CaTh2N3F (space group R-3m), (0001) surface | DD-RSH-CAM, as a correction to r2SCAN+rVV10 | ionisation energy by DD-RSH-CAM 3.61 eV | electron affinity by DD-RSH-CAM 0.99 eV
Li2Cs2SeS(110) surface (space group No. 51) | DD-RSH-CAM, as a correction to r2SCAN | ionisation energy by DD-RSH-CAM 4.74 eV | electron affinity by DD-RSH-CAM 0.34 eV
Nb2TaRbO8(100) surface (space group No. 13) | DD-RSH-CAM, as a correction to r2SCAN+rVV10 | ionisation energy by DD-RSH-CAM 5.44 eV | electron affinity by DD-RSH-CAM -1.01 eV
KAl4O2N3 (space group P-4m2), (001) surface | DD-RSH-CAM, as a correction to r2SCAN+rVV10 | ionisation energy by DD-RSH-CAM 2.14 eV | electron affinity by DD-RSH-CAM -4.44 eV
Ag2Cs2TeS(001) surface (space group No. 51) | DD-RSH-CAM, as a correction to r2SCAN+rVV10 | ionisation energy by DD-RSH-CAM 2.16 eV | electron affinity by DD-RSH-CAM -0.16 eV
CsLuO2 (space group P63/mmc), (0001) surface | DD-RSH-CAM, as a correction to r2SCAN+rVV10 | ionisation energy by DD-RSH-CAM 3.09 eV | electron affinity by DD-RSH-CAM -2.26 eV
perovskite ScLaO3(100) surface | DD-RSH-CAM, as a correction to r2SCAN | ionisation energy by DD-RSH-CAM 7.54 eV | electron affinity by DD-RSH-CAM 0.31 eV
Rb2K4Mg3Si3Te6Se6 (space group Cmm2), (100) surface | DD-RSH-CAM, as a correction to r2SCAN+rVV10 | ionisation energy by DD-RSH-CAM 3.75 eV | electron affinity by DD-RSH-CAM 0.59 eV
Mo3W6Se26S16(0001) surface (space group No. 143) | DD-RSH-CAM, as a correction to r2SCAN+rVV10 | ionisation energy by DD-RSH-CAM 5.77 eV | electron affinity by DD-RSH-CAM 3.71 eV
GaClF2(001) surface (space group No. 2) | DD-RSH-CAM, as a correction to r2SCAN+rVV10 | ionisation energy by DD-RSH-CAM 10.43 eV | electron affinity by DD-RSH-CAM 3.04 eV
Ga2AlGe3As3O18 (space group P312), (0001) surface, against: GaN | DD-RSH-CAM, as a correction to r2SCAN+rVV10 | ionisation energy by DD-RSH-CAM 11.61 eV | electron affinity by DD-RSH-CAM 6.03 eV
ScPb5KO12(101) surface (space group No. 12) | DD-RSH-CAM, as a correction to r2SCAN+rVV10 | ionisation energy by DD-RSH-CAM 8.10 eV | electron affinity by DD-RSH-CAM 5.24 eV
CsSi (space group C2/c), (100) surface, against: water | DD-RSH-CAM, as a correction to r2SCAN+rVV10 | ionisation energy by DD-RSH-CAM 2.58 eV | electron affinity by DD-RSH-CAM 0.05 eV
Zn3GaS4Br (space group I-4), (001) surface | DD-RSH-CAM, as a correction to r2SCAN+rVV10 | ionisation energy by DD-RSH-CAM 8.31 eV | electron affinity by DD-RSH-CAM 5.19 eV
Ta8CuY4LiRb2O28(100) surface (space group No. 5) | DD-RSH-CAM, as a correction to r2SCAN | ionisation energy by DD-RSH-CAM 4.90 eV | electron affinity by DD-RSH-CAM 0.05 eV
MoNa4O4Te(101) surface (space group No. 111), against: GaAs | DD-RSH-CAM, as a correction to r2SCAN+rVV10 | ionisation energy by DD-RSH-CAM 5.50 eV | electron affinity by DD-RSH-CAM 1.13 eV